DFT results

PBE0 gives ordered Sc<sub>0.5</sub>In<sub>0.5</sub>N [Pmm2] a calculated largest spacing between adjacent energy levels near the Fermi level of 3.182 eV and a calculated gap between the highest occupied and lowest unoccupied levels of 3.182 eV. mBJ predicts that silver substituting for cadmium (site 2 of 3) in Mg<sub>2</sub>ZnCd<sub>3</sub>O<sub>6</sub> [Cm] (1 out of 6) has a calculated largest spacing between adjacent energy levels near the Fermi level of 1.076 eV and a calculated gap between the highest occupied and lowest unoccupied levels of 0.372 eV. PBE predicts that aluminum substituting for silicon (site 1 of 3) in ordered Ge<sub>1.5</sub>Si<sub>1.5</sub>N<sub>4</sub> [Pm] (1 out of 6) has a calculated largest spacing between adjacent energy levels near the Fermi level of 3.199 eV and a calculated gap between the highest occupied and lowest unoccupied levels of 0.000 eV. PBE gives Pb2TiSnO6 [P4mm] a calculated largest spacing between adjacent energy levels near the Fermi level of 1.107 eV and a calculated gap between the highest occupied and lowest unoccupied levels of 1.107 eV. LDA predicts that a neutral silicon vacancy (site 1 of 3) in silica [C2] (24 atoms per supercell) has a calculated largest spacing between adjacent energy levels near the Fermi level of 4.458 eV and a calculated gap between the highest occupied and lowest unoccupied levels of 0.258 eV. In experiments on undoped SiO2 (phase not stated), the band gap is 9.0 eV (300 K). PBEsol gives germanium substituting for aluminum (site 3 of 3) in InGa<sub>2</sub>Al<sub>3</sub>N<sub>6</sub> [Cm] (dopant: Ge, 16.7%) a calculated largest spacing between adjacent energy levels near the Fermi level of 1.662 eV and a calculated gap between the highest occupied and lowest unoccupied levels of 0.000 eV. HSE06+D3(BJ) gives a neutral gallium vacancy in GaAlS<sub>3</sub> [P-1] (30 atoms per supercell) a calculated largest spacing between adjacent energy levels near the Fermi level of 1.249 eV, a calculated gap between the highest occupied and lowest unoccupied levels of 0.806 eV, a net μ<sub>spin</sub> per cell of 1 μB and a largest local magnetic moment (spin contribution) of 0.400 μB. r²SCAN+D3(BJ)-ATM predicts that TaVO5 [P21/m] has a calculated largest spacing between adjacent energy levels near the Fermi level of 1.923 eV and a calculated gap between the highest occupied and lowest unoccupied levels of 1.923 eV. PBEsol gives calcium substituting for yttrium in lanthanum yttrium oxide [P3m1] (dopant: Ca, 25%) a calculated largest spacing between adjacent energy levels near the Fermi level of 4.179 eV and a calculated gap between the highest occupied and lowest unoccupied levels of 0.000 eV. PBEsol predicts that calcium substituting for germanium in GeC<sub>7</sub> [P-43m] (1 out of 8) has a calculated largest spacing between adjacent energy levels near the Fermi level of 1.042 eV and a calculated gap between the highest occupied and lowest unoccupied levels of 0.000 eV. PBEsol predicts that neutral selenium on the chlorine site in K<sub>3</sub>BaSe<sub>2</sub>Cl [P4/mmm] (28 atoms per supercell) has a calculated largest spacing between adjacent energy levels near the Fermi level of 1.345 eV and a calculated gap between the highest occupied and lowest unoccupied levels of 0.000 eV. PBEsol predicts that ordered Sc<sub>0.75</sub>In<sub>0.25</sub>N [Pmmm] has a calculated largest spacing between adjacent energy levels near the Fermi level of 0.464 eV and a calculated gap between the highest occupied and lowest unoccupied levels of 0.464 eV.